DFT results

compound, symmetry, system, theory, remark, result
hexagonal La2O3, "P-3m1, trigonal", "pair made of substitutional aluminum on the lanthanum site and the oxygen self-interstitial, q = +1, S = 1/2, approximately C1 symmetry", PBEsol on HSE06 geometries, -, net spin magnetization summed over all Al sites 0.00 electrons; net spin magnetization summed over all La sites 0.01 electrons; net spin magnetization summed over all O sites 1.00 electrons
reaction CoCp2* → Co(Cp)* + (Cp)* on Co/Si-terminated CoSi(100), -, -, r²SCAN+rVV10//rev-vdW-DF2, "the same calculation in rev-vdW-DF2 missed its lab check; the energy of spin polarization is rev-vdW-DF2's; may be off by tenths of an eV, from the treatment of spin; may be too high, as its change with spin is borrowed; the path may rise further; only an estimate, as no saddle converged; the slab's lower magnetic state isn't used", reaction barrier measured from the adsorbed reactant 1.40 eV
"a 5-atom Nb cluster on hydroxylated α-Al2O3(0001), with 15.3 bridging OH per nm²", -, "lowest form found, unreacted with the surface", PBEsol, the same calculation in r2SCAN+rVV10 missed its lab check; rests on an intact structure that is metastable against reacting with the surface, "energy gain per atom on clustering of isolated adatoms (positive if clustering is favorable) 3.50 eV; E_form per atom (vs. bulk metal) 2.76 eV; fragmentation energy, N → 3 + 2 atoms, both fragments adsorbed 5.18 eV"
"In-Ga-Zn oxide (amorphous, 4:1:1 metal atomic ratio)", -, "In atom (with a share of the trapped electrons; neighbours O at 2.14, 2.15, 2.19 and 2.23 Å; nearest metal In at 2.87 Å; 2.23 Å from the defect) at an O vacancy (charge 0; the missing O was bonded to 3 In and 1 Zn; nearest metals In at 1.9 Å, In at 2.2 Å, Zn at 2.5 Å, In at 2.6 Å and Ga at 3.2 Å)", HSE06 ΔSCF on r²SCAN geometries, not checked against measurements; a learned potential made the glass, In 3d core-level shift (CLS) from the mean In binding energy in the pristine film -0.44 eV
β-Si3N4(0001) with 6.0 × 10¹⁴ F/cm² and 6.0 × 10¹⁴ NH/cm², -, "etch step (*N)2(*NH)SiF + HCl(g) → (*N)(*NH)SiClF + *NH (HCl breaking the Si-N back bond (to *N)), in-plane cell area of 1.50 nm²", r²SCAN+rVV10, the saddle covers only a later part of the step, zero-point contribution to the activation barrier measured from the adsorbed reactant 0.10 eV; ZPE correction to ETS (referenced to the separated reactants) 0.14 eV
hydroxyl-covered monoclinic ZrO2(001) with a bridging OH density of 7.5 × 10¹⁴ cm⁻², -, "surface Zr atom (bonded to 6 O, and to N of the adsorbate; 1.0 Å below the adsorbate-free surface's top heavy atom) beside the adsorbed product of the step O-H* + ZrCp(NMe2)3 → O-Zr(C5H5)(NMe2)2* + HNMe2, at a coverage of 0.93/nm²", HSE06 ΔSCF on r²SCAN+rVV10 geometries, "its lab check passed, but had no case like this; the product may have lower forms; less sure for a transition metal in a compound", XPS chemical shift of Zr 3d5/2 from the substrate component -0.08 eV
water attack on cluster-modeled V2O5 (VO(OH)2-OVO(OH)2) with V-O bond rupture in aqueous solution, -, "+3 explicit H2O, pure H2O, hydrolysis", ωB97M-V/SMD//B3LYP-D4, "this method missed its lab check; the metal has fewer neighbors than in many solids, so may react far more easily than its film; the metal may hold too few waters; ωB97M-V's barriers on metals are below measured ones; forms with a further bridge, which can be much lower, were left out", gas-phase electronic contribution to ΔG‡ at 25 °C 18.0 kJ/mol; contribution of implicit solvation to the free energy of activation at 25 °C -45.9 kJ/mol; thermal enthalpy contribution to the Gibbs free energy of activation at 25 °C -5.0 kJ/mol
fluorinated wurtzite ZnO(10-10) with 11.9 F per nm², -, "Cl atom (in Cl2HSi; bonded to Si; Cl-Si 2.07 Å) of reacted SiHCl3 (split into Cl2HSi (on O) and Cl (on Zn)), at a coverage of 0.75/nm²", PBEsol ΔSCF on r²SCAN+rVV10 geometries, "its lab check passed, but had no case like this; the surface is metastable, as it has a lower form; other products may be lower", "EB(Cl 2p3/2) (adsorbate-free surface E_vac = 0, calibrated to one experimental line) 206.78 eV"
amorphous Ga-Zn oxide (Ga:Zn = 1:1), -, "O atom (neighbours Ga at 1.84 Å (which has 4 O), Ga at 1.86 Å (5 O), Zn at 1.95 Å (3 O); 3.84 Å from the defect) at an O vacancy holding one H (charge 0; as H on metal; the missing O was bonded to 1 Ga and 2 Zn; nearest metals Ga at 1.7 Å, Zn at 2.0 Å, Zn at 2.1 Å, Ga at 2.9 Å and Zn at 3.3 Å)", LAK on r²SCAN geometries, a learned potential made the glass; it may ionize in a larger cell; this form is never the stable one in HSE06, integrated s spin density within the atom's PAW sphere 0.004 electrons; np↑ − np↓ within the atomic PAW sphere 0.033 electrons
rock-salt TaC, Fm-3m, "N migration by the interstitial mechanism, path: the lowest for long-range travel", PBEsol, a rival form or path lies close; not checked against measurements, energy barrier to migration with the cell volume changed hydrostatically by -1.5% 0.930 eV; energy barrier to migration with the cell volume changed hydrostatically by +1.5% 1.003 eV; Em at -2% biaxial (001) in-plane strain 1.103 eV; migration energy at -1% strain under uniaxial stress along [100] 0.984 eV; migration energy at +1% strain under uniaxial stress along [100] 1.041 eV
reaction CH3OH* → CH3* + OH* on Ir(111) precovered with 1.9 hfac per nm², -, "1.61 nm² cell, hfac: hexafluoroacetylacetonate", r²SCAN+rVV10//rev-vdW-DF2, the same calculation in rev-vdW-DF2 missed its lab check on clean surfaces' barriers; the clean surface's cell may differ in width, difference in gas-referenced transition-state energy between the covered and clean surfaces (covered − clean) -0.37 eV
substitutional Cu at the Si site 3.4 Å below the Si/Ti-terminated TiSi(210) surface, -, setting with a > c > b, RPBE on rescaled rev-vdW-DF2 geometries, the same calculation in rev-vdW-DF2 missed its lab check on pure metals, "substitutional formation energy E_form (Cu supplied by solid copper, Si removed to solid silicon) 1.33 eV; ΔE_seg (this site minus the equivalent site at 5.0 Å depth) 0.05 eV"
"In-Ga-Zn oxide (amorphous, 3:1:1 metal atomic ratio)", -, "O atom (bonded to 2 In and 1 Ga; 3.37 Å from the defect) at an O vacancy (charge 0; the missing O was bonded to 2 In and 2 Zn; nearest metals Zn at 1.6 Å, Zn at 1.8 Å, In at 1.8 Å, In at 2.5 Å and Zn at 3.7 Å)", r2SCAN, such values missed their lab check; a learned potential made the glass, nuclear quadrupole coupling constant C_Q of ¹⁷O 4.04 MHz; asymmetry parameter η of the electric field gradient tensor 0.40
O vacancy with 2 added H atoms near the amorphous Al2O3/amorphous SiO2 interface, -, "within non-crystalline SiO2, 0.5 Å from interface no. 1", HSE06, one site in one model; a metastable level; includes a wider rearrangement of the stack; this method missed its lab check, -1/-2 CTL referenced to the VBM of amorphous Al2O3 4.43 eV
c(4×4)β reconstruction of clean AlAs(001), -, "reaction SiH4(g) → SiH3* + H* (dissociative adsorption) at the two atoms of one dimer (bare As and bare As), central dimer of the block, 1.28 nm² supercell", HSE06-D3(BJ)//r²SCAN+rVV10, r2SCAN+rVV10 missed its lab check on barriers, activation energy Ea measured from the adsorbed state 1.56 eV; transition-state energy relative to the separated reactants 1.23 eV; overall energy barrier (largest rise from any state to a subsequent one) 1.56 eV
a-In-Ga-O (cation ratio In:Ga = 1:1), -, "In atom (bonded to 6 O; 2.86 Å from the defect) at an O vacancy holding two H (charge +2; as one H on metal and a hydroxyl; the missing O was bonded to 2 In and 2 Ga; nearest metals Ga at 2.0 Å, In at 2.3 Å, Ga at 2.3 Å, In at 3.0 Å and In at 3.3 Å)", r2SCAN, "such values missed their lab check, which had only other elements; a learned potential made the glass", C_Q(¹¹⁵In) 108 MHz; asymmetry parameter η of the electric field gradient tensor 0.75
"In-Ga-Zn oxide (amorphous, 2:1:3 metal atomic ratio)", -, "Zn atom (bonded to 4 O; 3.65 Å from the defect) at interstitial H (charge -1; as H on metal; nearest metals Zn at 1.7 Å, Zn at 1.7 Å, Zn at 2.5 Å, Zn at 2.7 Å and In at 3.0 Å)", LAK on r²SCAN geometries, such values missed their lab check; a learned potential made the glass; usually not the lowest form at this charge; includes a lasting rearrangement of the glass, ⁶⁷Zn quadrupole coupling constant (C_Q) 37.1 MHz
"In-Ga-Zn oxide (amorphous, 2:3:1 metal atomic ratio)", -, "O atom (bonded to 2 In and 2 Zn; 3.08 Å from the defect) at an O vacancy with one H 2.5 Å away (charge -1; as H on metal; the missing O was bonded to 2 Ga and 1 Zn; the metals nearest to the vacant site are Ga at 1.4 Å, Zn at 1.6 Å, Ga at 2.9 Å, Ga at 3.4 Å and Zn at 3.4 Å)", r2SCAN, "not checked against measurements; a learned potential made the glass; metals trap two of the electrons, and in HSE06 such forms are almost never as stable as charge +1; without the cell's charged background, about 0.2 eV higher per unit of positive charge; with the core hole its sign may differ", "ΔEB(O 1s, initial state) with respect to the pristine-film O average -0.29 eV; initial-state contribution to the O 1s binding energy shift, referenced to the same atom with no defect present 0.06 eV"
clean Ru(0001), -, "band of the antisymmetric C-H stretch of CH3 bonded to N (2 modes per cell) at the reacting site after the step NMe2* → NMe* + CH3* (earlier: NMe2 is adsorbed alone), simulation cell of 1.0 nm²", PBEsol, not checked against measurements; the product may have lower forms, "integrated IR absorption intensity per cell, polarised along the surface normal 0.0 km/mol"
diffusion of the O interstitial or interstitialcy along the Σ17 (410)[001] symmetric tilt grain boundary in rock-salt TiN, -, -, r2SCAN, not checked against measurements, "activation energy for migration along [001] 1.13 eV; activation energy for migration along [1-40] 4.37 eV; lowest activation energy for migration along the boundary minus that in the bulk 0.07 eV; migration barrier in the easiest direction minus the bulk's, plus the segregation energy -5.96 eV"
α-cristobalite SiO2(101) surface with 4.9 single silanol groups per nm², -, "band of the antisymmetric C-H stretch of CH3 bonded to N (the lower in wavenumber of 2 such; 5 modes per cell) at the reacting site after the step La-O-H* + Hf(NMe2)4 → La-O-Hf(NMe2)3* + HNMe2 (earlier: LaCp3 binds at O-H and loses Cp as CpH, then H2O replaces the grafted group's Cp with OH, releasing CpH (twice)), simulation cell of 1.6 nm²", PBEsol, "not checked against measurements; another conformer than in r2SCAN+rVV10; other bonds also changed, which the equation doesn't show; the product may have lower forms", "integrated IR absorption intensity per cell, polarised along the surface normal 27 km/mol"
Cl on O's site in amorphous InGaZnO4, -, "at an O site originally bonded to Ga at 1.86 Å, Zn at 1.97 Å, In at 2.21 Å", DD-PBE0, a learned potential made the glass; not checked against measurements; one site in one model; includes a lasting rearrangement of the glass, "reaction energy Er for occupying the vacant O site from ½Cl2 (charge state going from 0 to +1, electron chemical potential at the CBM, negative if downhill) -1.60 eV; reaction energy Er for occupying the vacant O site from ½Cl2 (charge state going from +2 to +1, electron chemical potential at the CBM, negative if downhill) -2.55 eV"
non-defective Al-O bond near the Al2SiO5-on-GaN(0001) interface, -, "1.4 Å into the amorphous Al2SiO5 from interface 1, the Ga face, (0001), of GaN against Al2SiO5, total charge 0, reaction: among the atoms of Al-O + HF, a step that breaks O-H, O-Al, O-Al, Al-F, Al-O and Al-F and forms O-H, Al-O, Al-F and Al-O", r²SCAN + transition-state theory with a kT/h prefactor, "one path at one site in one model; a more direct path may be much lower; an end point may not be fully relaxed; more than one step, with one saddle converged; not checked against measurements", "lg(kf/s⁻¹), ZPE-corrected, at 125 °C 1.7; lg(kf/s⁻¹), ZPE-corrected, at 400 °C 6.5"
SiH2Cl adsorbed on Si-terminated MnP-type RhSi(011) (axes b < a < c) precovered with 4.4 CH2CHCH2 per nm², -, 1.58 nm² cell, optB88-vdW//rev-vdW-DF2, "the same calculation in rev-vdW-DF2 missed its lab check on clean surfaces; the layer rearranges into a higher form than its reference, and a lower one may exist; an adsorbed state may be short-lived", ΔE_ads relative to the clean surface (positive = weaker adsorption) 0.71 eV